crystal	symmetry	method	result	experimental value
ludwigite-type Ni$_2$AlO$_2$(BO$_3$)	-	r2SCAN+U	shear modulus 98 GPa; Young's modulus 253 GPa	-
Cu$_6$TaNbTe$_8$	P$\bar{4}$m2	r2SCAN+rVV10	shear modulus 25 GPa; Young's modulus 62 GPa	-
ordered Mg$_{0.5}$Zn$_{0.5}$O	P3m1	HSE06 hybrid DFT	theoretical band gap 3.53 eV	Mg0.5Zn0.5O (alloy): band gap 4.5 eV (film)
(010) Fe$_2$O(SO$_4$)$_2$ surface	Cmce	r2SCAN+U	ionization energy 7.22 eV	-